Simulation summary

[HSE06+D3(BJ)] Pt₃Se₄Te₂ (No. 8), 2D form, 2-layer slab: calculated minimum direct band gap = 0.604 eV
[DFT-PBEsol] Gd-Zn-Sn compound GdZnSn₂ (No. 129), (1 0 1) slab, 11.9 Å thick film: magnetization M = 1.76 Bohr magnetons per atom
[r2SCAN+rVV10] CsCrTe₂ (cesium chromium telluride) (No. 166): maximum local spin moment = 3.416 μB
[r2SCAN50] As₅Ga₆InP₂ (No. 44): calculated largest gap near E_F = 3.608 eV, calculated gap between the highest occupied and lowest unoccupied levels = 3.608 eV